Compound; Symmetry; Functional; Bulk modulus [GPa]
ordered KIn0.5Ga0.5H2; No. 38; SG4; 18